DFT results

Ca2Au6In (space group P-3m1) was studied in DFT (r2SCAN), where its field gradient Vzz (Ca) equals -0.82 ×10²¹ V/m², its field gradient's asymmetry (Ca) equals 0.00, its quadrupole coupling size (Ca) equals 0.811 MHz, its highest NQR line (Ca) equals 0.174 MHz, its field gradient Vzz (In) equals -2.45 ×10²¹ V/m² and its field gradient's asymmetry (In) equals 0.00.
Ga9Ni4Sc11 (space group Cmmm) was studied in DFT (r2SCAN), where its field gradient Vzz (Ni) equals 5.58 ×10²¹ V/m², its field gradient's asymmetry (Ni) equals 0.74, its quadrupole coupling size (Ni) equals 21.9 MHz and its highest NQR line (Ni) equals 11.9 MHz.